DFT results

LaGa2AlS6 [No. 15]
functional: r2SCAN meta-GGA
ΔE_f: -1.3 eV per atom

Cs2BaCu2H6 [No. 12]
functional: r2SCAN shifted to the HSE06 gap
long-wavelength index of refraction: 1.90
high-frequency dielectric constant: 3.63
n at 589 nm: 2.02
Δn (long-wavelength limit): 0.064
double refraction for 589 nm light: 0.086
optical absorption edge at 1 μm⁻¹ (direct transitions only): 2.66 eV

RbLiSi2O5 [No. 4]
functional: r2SCAN meta-GGA
average Bader charge of Rb: 0.88 e
average Bader charge of Li: 0.90 e
average Bader charge of Si: 3.32 e
average Bader charge of O: -1.69 e

Hf5TaN6 [No. 12]
functional: r2SCAN meta-GGA
stiffness coefficient c44: 208 GPa
stiffness coefficient c55: 202 GPa
stiffness coefficient c66: 151 GPa
stiffness coefficient c15: -69.3 GPa
stiffness coefficient c25: 57.3 GPa
stiffness coefficient c35: 0.7 GPa

Sr6SnO8 [Fm-3m]
functional: r2SCAN + spin-orbit coupling
valence-band spin-splitting energy: 0.00 meV
valence-band spin-splitting strength α_v: 0.00 eV Å
spin-splitting energy ΔE (CB): 0.00 meV
conduction-band spin-splitting coefficient α: 0.00 eV Å

K2Se5 [P212121]
functional: r2SCAN+rVV10
calculated E_g (direct): 1.08 eV

Zr5GeSb3 [No. 193]
functional: r2SCAN meta-GGA
average Bader volume of Zr: 16.2 Å3
average Bader volume of Ge: 21.6 Å3
average Bader volume of Sb: 29.4 Å3

YNiGaGe2 [No. 65]
functional: r2SCAN meta-GGA
color coordinate L*: 76
a* value: -1
b* coordinate in CIELAB colour space: 1
C* (CIELAB color): 1

NaCr5S8 [Cm]
functional: HSE06 hybrid DFT
calculated energy band gap: 1.9 eV

Ca4Zn2In [No. 166]
functional: r2SCAN meta-GGA
imaginary part of the dielectric constant due to interband transitions at 3 eV: 5.7
imaginary part of the dielectric constant due to interband transitions at 5 eV: 4.1

Ba3In4O9 [No. 155]
functional: r2SCAN meta-GGA
average Bader charge of Ba: 1.56 e
average Bader charge of In: 1.91 e
average Bader charge of O: -1.37 e

Sc2Pd4InSn [No. 166]
functional: r2SCAN meta-GGA
B_0: 135 GPa

K2AuTeO6 [No. 12]
functional: HSE06 hybrid DFT
magnitude of the largest O magnetic moment within atomic spheres: 0.18 Bohr magnetons
magnitude of the largest Au magnetic moment within atomic spheres: 0.11 Bohr magnetons

ZnCoF5 [No. 14]
functional: r2SCAN+U shifted to the HSE06 gap
refractive index at 25° from [001] at a wavelength of 589 nm: 1.58
principal refractive index at 589 nm (46° from a): 1.66
refractive index n_b at 589 nm: 1.69

RbTl2PaTe4 [P2/m]
functional: r2SCAN+rVV10 shifted to the HSE06 gap
calculated offset of the absorption onset above the band gap: 0.70 eV
optical absorption edge at 10 μm⁻¹ (direct transitions only): 2.15 eV
direct absorption coefficient at 589 nm: 7.1 per μm
photovoltaic efficiency limit of a 0.5 μm film from direct optical transitions: 15.2 %

ThRh2Ga [No. 194]
functional: r2SCAN meta-GGA
plasma energy ħω_p: 4.07 eV
root mean square (RMS) electron velocity on the Fermi surface: 4.77 ×10⁵ m/s
ρ·λ: 15.0 ×10⁻¹⁶ Ω m²
ω_p,min: 3.56 eV
maximum plasma frequency: 4.30 eV
product of bulk resistivity and mean free path (ρ_0λ) along the optimal axis: 13.6 ×10⁻¹⁶ Ω m²